isolated neutral I–Pt diatomic system, pair energy minus the sum of the isolated-atom energies, lowest state found | scalar-relativistic MP2 (remark: not checked against measurements) | energy relative to the separated atoms at R = 1.1 Å: 215.7 eV
isolated neutral Mg–Cu diatomic system, pair energy minus the sum of the isolated-atom energies, lowest state found | scalar-relativistic ωB97M-V (remark: not checked against measurements) | energy relative to the separated atoms at R = 0.15 Å: 11622.4 eV | energy relative to the separated atoms at R = 0.2 Å: 6662.9 eV | energy relative to the separated atoms at R = 0.25 Å: 4254.7 eV | energy relative to the separated atoms at R = 0.3 Å: 2785.0 eV | energy relative to the separated atoms at R = 0.35 Å: 1876.8 eV | energy relative to the separated atoms at R = 0.4 Å: 1308.4 eV
an isolated pair of neutral P and Zr atoms, lowest electronic state found, relative to the separate atoms | scalar-relativistic Hartree-Fock (remark: not checked against measurements) | energy relative to the separated atoms at R = 0.2 Å: 11007.1 eV | energy relative to the separated atoms at R = 0.25 Å: 6745.7 eV | energy relative to the separated atoms at R = 0.3 Å: 4403.4 eV | energy relative to the separated atoms at R = 0.35 Å: 3044.7 eV | energy relative to the separated atoms at R = 0.4 Å: 2201.5 eV | energy relative to the separated atoms at R = 0.45 Å: 1607.1 eV
isolated neutral Zn–Y diatomic system, pair energy minus the sum of the isolated-atom energies, lowest state found | scalar-relativistic MP2 (remark: not checked against measurements) | energy relative to the separated atoms at R = 0.4 Å: 3557.4 eV | energy relative to the separated atoms at R = 0.45 Å: 2535.0 eV | energy relative to the separated atoms at R = 0.5 Å: 1854.6 eV | energy relative to the separated atoms at R = 0.6 Å: 1043.5 eV | energy relative to the separated atoms at R = 0.7 Å: 569.7 eV | energy relative to the separated atoms at R = 0.8 Å: 329.0 eV
isolated neutral Ar–Fe diatomic system, pair energy minus the sum of the isolated-atom energies, lowest state found | scalar-relativistic ωB97M-V (remark: not checked against measurements) | energy relative to the separated atoms at R = 0.5 Å: 909.4 eV | energy relative to the separated atoms at R = 0.6 Å: 522.9 eV | energy relative to the separated atoms at R = 0.7 Å: 290.1 eV | energy relative to the separated atoms at R = 0.8 Å: 167.3 eV | energy relative to the separated atoms at R = 0.9 Å: 104.1 eV | energy relative to the separated atoms at R = 1 Å: 69.26 eV
isolated neutral He–Ba diatomic system, pair energy minus the sum of the isolated-atom energies, lowest state found | scalar-relativistic Hartree-Fock (remark: not checked against measurements) | energy relative to the separated atoms at R = 0.1 Å: 7465.2 eV | energy relative to the separated atoms at R = 0.125 Å: 5178.4 eV | energy relative to the separated atoms at R = 0.15 Å: 3799.8 eV | energy relative to the separated atoms at R = 0.2 Å: 2265.9 eV | energy relative to the separated atoms at R = 0.25 Å: 1446.7 eV | energy relative to the separated atoms at R = 0.3 Å: 967.2 eV
isolated neutral Ge–Ge atom pair, pair energy minus the sum of the isolated-atom energies, lowest state found | scalar-relativistic Hartree-Fock (remark: not checked against measurements) | energy relative to the separated atoms at R = 1.2 Å: 42.29 eV | energy relative to the separated atoms at R = 1.3 Å: 27.54 eV | energy relative to the separated atoms at R = 1.4 Å: 17.96 eV | energy relative to the separated atoms at R = 1.5 Å: 11.59 eV | energy relative to the separated atoms at R = 1.6 Å: 7.348 eV | energy relative to the separated atoms at R = 1.8 Å: 2.180 eV
isolated neutral Ne–As diatomic system, pair energy minus the sum of the isolated-atom energies, lowest state found | scalar-relativistic ωB97M-V (remark: not checked against measurements) | energy relative to the separated atoms at R = 1.6 Å: 4.785 eV | energy relative to the separated atoms at R = 1.8 Å: 2.913 eV | energy relative to the separated atoms at R = 2 Å: 1.829 eV | energy relative to the separated atoms at R = 2.2 Å: 0.978 eV | energy relative to the separated atoms at R = 2.4 Å: 0.512 eV | energy relative to the separated atoms at R = 2.6 Å: 0.262 eV
isolated neutral Ar–La diatomic system, pair energy minus the sum of the isolated-atom energies, lowest state found | scalar-relativistic r2SCAN (remark: not checked against measurements) | energy relative to the separated atoms at R = 0.6 Å: 987.3 eV | energy relative to the separated atoms at R = 0.7 Å: 596.6 eV | energy relative to the separated atoms at R = 0.8 Å: 384.9 eV | energy relative to the separated atoms at R = 0.9 Å: 259.4 eV
an isolated pair of neutral As and Xe atoms, lowest electronic state found, relative to the separate atoms | scalar-relativistic ωB97M-V (remark: not checked against measurements) | energy relative to the separated atoms at R = 2.2 Å: 2.924 eV | energy relative to the separated atoms at R = 2.4 Å: 1.808 eV | energy relative to the separated atoms at R = 2.6 Å: 1.376 eV | energy relative to the separated atoms at R = 2.8 Å: 0.880 eV | energy relative to the separated atoms at R = 3 Å: 0.470 eV | energy relative to the separated atoms at R = 3.25 Å: 0.195 eV
isolated neutral Ar–Rb diatomic system, pair energy minus the sum of the isolated-atom energies, lowest state found | scalar-relativistic LDA (remark: not checked against measurements) | energy relative to the separated atoms at R = 3 Å: 0.058 eV | energy relative to the separated atoms at R = 3.25 Å: -0.003 eV | energy relative to the separated atoms at R = 3.5 Å: -0.024 eV
isolated neutral O–Te diatomic system, pair energy minus the sum of the isolated-atom energies, lowest state found | scalar-relativistic ωB97M-V (remark: not checked against measurements) | energy relative to the separated atoms at R = 0.2 Å: 7701.3 eV | energy relative to the separated atoms at R = 0.25 Å: 4748.2 eV | energy relative to the separated atoms at R = 0.3 Å: 3123.7 eV | energy relative to the separated atoms at R = 0.35 Å: 2175.7 eV | energy relative to the separated atoms at R = 0.4 Å: 1571.9 eV | energy relative to the separated atoms at R = 0.45 Å: 1149.9 eV
an isolated pair of neutral Ar and Ru atoms, lowest electronic state found, relative to the separate atoms | scalar-relativistic MP2 (remark: not checked against measurements) | energy relative to the separated atoms at R = 0.3 Å: 5612.8 eV | energy relative to the separated atoms at R = 0.35 Å: 3895.1 eV | energy relative to the separated atoms at R = 0.4 Å: 2703.9 eV | energy relative to the separated atoms at R = 0.45 Å: 1935.7 eV | energy relative to the separated atoms at R = 0.5 Å: 1426.3 eV | energy relative to the separated atoms at R = 0.6 Å: 823.3 eV
isolated neutral Ge–Pt diatomic system, pair energy minus the sum of the isolated-atom energies, lowest state found | scalar-relativistic LDA (remark: not checked against measurements) | energy relative to the separated atoms at R = 0.8 Å: 504.3 eV | energy relative to the separated atoms at R = 0.9 Å: 307.5 eV
an isolated pair of neutral S and Ar atoms, lowest electronic state found, relative to the separate atoms | scalar-relativistic MP2 (remark: not checked against measurements) | energy relative to the separated atoms at R = 0.3 Å: 2559.1 eV | energy relative to the separated atoms at R = 0.35 Å: 1819.8 eV | energy relative to the separated atoms at R = 0.4 Å: 1289.7 eV | energy relative to the separated atoms at R = 0.45 Å: 939.0 eV | energy relative to the separated atoms at R = 0.5 Å: 704.2 eV | energy relative to the separated atoms at R = 0.6 Å: 428.2 eV
isolated neutral B–Cd diatomic system, pair energy minus the sum of the isolated-atom energies, lowest state found | scalar-relativistic MP2 (remark: not checked against measurements) | energy relative to the separated atoms at R = 0.9 Å: 65.20 eV | energy relative to the separated atoms at R = 1 Å: 41.46 eV | energy relative to the separated atoms at R = 1.1 Å: 27.02 eV | energy relative to the separated atoms at R = 1.2 Å: 17.85 eV | energy relative to the separated atoms at R = 1.3 Å: 11.84 eV | energy relative to the separated atoms at R = 1.4 Å: 7.848 eV
isolated neutral Ni–Os diatomic system, pair energy minus the sum of the isolated-atom energies, lowest state found | scalar-relativistic CCSD(T) (remark: not checked against measurements) | energy relative to the separated atoms at R = 0.35 Å: 7548.9 eV | energy relative to the separated atoms at R = 0.9 Å: 239.8 eV
isolated neutral Be–Zr diatomic system, pair energy minus the sum of the isolated-atom energies, lowest state found | scalar-relativistic PBE0 (remark: not checked against measurements) | energy relative to the separated atoms at R = 0.8 Å: 86.59 eV | energy relative to the separated atoms at R = 0.9 Å: 54.38 eV | energy relative to the separated atoms at R = 1 Å: 33.89 eV | energy relative to the separated atoms at R = 1.1 Å: 21.13 eV | energy relative to the separated atoms at R = 1.2 Å: 13.33 eV | energy relative to the separated atoms at R = 1.3 Å: 8.628 eV
isolated neutral Ti–Pb diatomic system, pair energy minus the sum of the isolated-atom energies, lowest state found | scalar-relativistic LDA (remark: not checked against measurements; lacks spin-orbit coupling, which matters here) | energy relative to the separated atoms at R = 1 Å: 186.6 eV | energy relative to the separated atoms at R = 1.1 Å: 123.6 eV | energy relative to the separated atoms at R = 1.2 Å: 82.37 eV | energy relative to the separated atoms at R = 1.3 Å: 54.81 eV | energy relative to the separated atoms at R = 1.4 Å: 36.25 eV | energy relative to the separated atoms at R = 1.5 Å: 23.37 eV
an isolated pair of neutral Xe and Pb atoms, lowest electronic state found, relative to the separate atoms | scalar-relativistic r2SCAN (remark: not checked against measurements; lacks spin-orbit coupling, which matters here) | energy relative to the separated atoms at R = 2 Å: 10.01 eV | energy relative to the separated atoms at R = 2.2 Å: 4.897 eV | energy relative to the separated atoms at R = 2.4 Å: 2.267 eV | energy relative to the separated atoms at R = 2.6 Å: 0.937 eV | energy relative to the separated atoms at R = 2.8 Å: 0.292 eV | energy relative to the separated atoms at R = 3 Å: 0.002 eV
isolated neutral Fe–Nb diatomic system, pair energy minus the sum of the isolated-atom energies, lowest state found | scalar-relativistic PBE0 (remark: not checked against measurements) | energy relative to the separated atoms at R = 0.6 Å: 962.5 eV | energy relative to the separated atoms at R = 0.7 Å: 525.2 eV | energy relative to the separated atoms at R = 0.8 Å: 288.1 eV | energy relative to the separated atoms at R = 0.9 Å: 162.8 eV | energy relative to the separated atoms at R = 1 Å: 93.80 eV | energy relative to the separated atoms at R = 1.1 Å: 54.00 eV
isolated neutral V–Cr diatomic system, pair energy minus the sum of the isolated-atom energies, lowest state found | scalar-relativistic r2SCAN (remark: not checked against measurements; r2SCAN's free V atom has a configuration that isn't the lowest in CCSD(T)) | energy relative to the separated atoms at R = 0.8 Å: 151.4 eV | energy relative to the separated atoms at R = 0.9 Å: 85.17 eV | energy relative to the separated atoms at R = 1 Å: 47.86 eV | energy relative to the separated atoms at R = 1.1 Å: 25.71 eV | energy relative to the separated atoms at R = 1.2 Å: 12.59 eV | energy relative to the separated atoms at R = 1.3 Å: 5.276 eV
isolated neutral F–Ba diatomic system, pair energy minus the sum of the isolated-atom energies, lowest state found | scalar-relativistic PBE0 (remark: not checked against measurements) | energy relative to the separated atoms at R = 1.1 Å: 42.40 eV | energy relative to the separated atoms at R = 1.2 Å: 24.19 eV | energy relative to the separated atoms at R = 1.3 Å: 13.10 eV | energy relative to the separated atoms at R = 1.4 Å: 6.135 eV | energy relative to the separated atoms at R = 1.5 Å: 1.614 eV | energy relative to the separated atoms at R = 1.6 Å: -1.385 eV
isolated neutral H–Xe diatomic system, pair energy minus the sum of the isolated-atom energies, lowest state found | scalar-relativistic MP2 (remark: not checked against measurements) | energy relative to the separated atoms at R = 0.05 Å: 10035.7 eV | energy relative to the separated atoms at R = 0.07 Å: 6263.0 eV | energy relative to the separated atoms at R = 0.1 Å: 3635.0 eV | energy relative to the separated atoms at R = 0.125 Å: 2519.6 eV | energy relative to the separated atoms at R = 0.15 Å: 1846.8 eV | energy relative to the separated atoms at R = 0.2 Å: 1109.5 eV